LaAuAl (C2/m) by r2SCAN meta-GGA -> resistivity ρ at 300 K 44.6 μΩ-cm